DFT results

| compound | space group | functional | result |
|---|---|---|---|
| C7H3OClF2 | P-1, no. 2 | r2SCAN+rVV10 shifted to the HSE06 gap | index of refraction at 589 nm for light polarized almost perpendicular to the ac-plane 1.49; refractive index n at 19° from [100] (λ = 589 nm) 1.97; index of refraction at 589 nm for light polarized 32° from the c-axis 2.00 |
| BaPt2Zn3 | P6/mmm | DFT (r2SCAN) | hyperbolic bandwidth 0.00 eV; mean imaginary dielectric constant ε₂ due to interband transitions at wavelengths of 800 to 2500 nm 26 |
| C14H24AuKN2O6S2 | P-1, no. 2 | r2SCAN+rVV10 | ⟨V_Bader⟩(S) 26.6 Å^3 |
| Na3TlBi2Se6 | C2/m | r2SCAN+rVV10 | cell volume per atom 25.9 A^3/atom |
| Y2Cu4GeSi3 | P-4m2 | DFT (r2SCAN) | colour parameter L* 77; CIELAB red-green coordinate a* -1; b* coordinate in CIELAB colour space -3; CIELAB chroma C* 3 |
| AgZn6Ga5 | Pmmm | DFT (r2SCAN) | Ag 4d PDOS at EF (states/eV/Ag atom) 0.055; Zn 3d PDOS at EF (states/eV/Zn atom) 0.009; Ga 4s PDOS at EF (states/eV/Ga atom) 0.076; Ga 4p PDOS at EF (states/eV/Ga atom) 0.30 |
| LuY7O12 | I212121, no. 24 | DFT (r2SCAN) | C44 75.0 GPa; C55 75.6 GPa; C66 76.0 GPa |
| Sc2ZrOs3Si3 | Amm2, no. 38 | DFT (r2SCAN) | per-atom electron population of the occupied Si(3p) states 3.0; occupied Si 3p band center relative to the Fermi level -3.89 eV |
| MgCu3Si2 | Immm | DFT (r2SCAN) | imaginary dielectric function ε2 (interband only) at 0.5 eV 78; imaginary dielectric function ε2 (interband only) at 0.75 eV 53; imaginary dielectric function ε2 (interband only) at 1 eV 35; imaginary dielectric function ε2 (interband only) at 1.25 eV 26; imaginary dielectric function ε2 (interband only) at 1.5 eV 13; imaginary dielectric function ε2 (interband only) at 2 eV 7.7 |
| Ba4PdZn3 | Pmm2, no. 25 | DFT (r2SCAN) | reflection dip wavelength λ_dip 450 nm; dip reflectivity R_dip 35 % |
| Zr2PTe | R3m, no. 160 | DFT (r2SCAN) | shear modulus μ 62.0 GPa; tensile modulus 156 GPa; Poisson ratio (ν) 0.26; mass density 6.57 g cm⁻³; bulk modulus 107 GPa; universal elastic anisotropy (AU) 0.42 |
| MgPtZn2 | Pmmn, no. 59 | DFT (r2SCAN) | colour parameter L* 84; CIELAB red-green coordinate a* 0.00; b* coordinate in CIELAB colour space 22; CIELAB chroma C* 22 |